DFT results

Formula	Symmetry	Functional	Remark	Result
Mn3FeIr2	Imma	r²SCAN	-	formation energy -0.3 eV per atom
MgAl₂ZrN₄	R3̄m	r²SCAN	-	net magnetic moment 0.0 μB per atom
Ta₁₂B₂N₅(110)	Cm	r²SCAN	-	surface energy 3.0 J/m²
Ti₇MnAl₂₄	P4mm	r²SCAN	-	largest atomic moment 3.34 μB; magnetisation 0.00 T; size of the spin polarisation at Fermi level 0.00 %; lead of parallel spins over the best other order -6 meV per magnetic atom
PtHfIrO6	P21/c	r²SCAN	the magnetic order is undecided	net magnetic moment 0.0 μB per atom
Ti4Cu11Zn	Pm-3m	r²SCAN	-	formation energy -0.1 eV per atom
BeH(BH4)	I212121	HSE	-	calculated band gap 6.9 eV
V₃As₂Se₃	Pm	r²SCAN+rVV10	the magnetic order is undecided	net magnetic moment 0.0 μB per atom
TaFe₃	Cmcm	r²SCAN with spin-orbit coupling, self-consistent	-	self-consistent anisotropy constant K in r2SCAN 4.05 MJ/m³; self-consistent anisotropy energy per magnetic atom in r2SCAN 0.436 meV
CaAl₂P₂Te	R3m	r²SCAN	-	shear modulus 37 GPa; Young's modulus 93 GPa
Mn₇C	I4/mmm	r²SCAN	-	volume 13 Å³ per atom
NaSr₈Ta₃O₁₅	P6₃/m	r²SCAN	-	volume 16 Å³ per atom